Calculated properties

crystal	symmetry	theory	DOS near EF (about ±0.4 eV) [states/eV per atom]
Pt2Ni3Al5	P4/mmm	r²SCAN+rVV10	0.387